Computed values

[r²SCAN+rVV10] CdGaSbSe (space group Pca21): shear modulus G = 23 GPa, modulus of elasticity in tension = 60 GPa